Simulation summary

BaMoOF₄ in Pbcm | HSE | highest Mo on-site moment magnitude within atom-centered spheres: 1.08 μB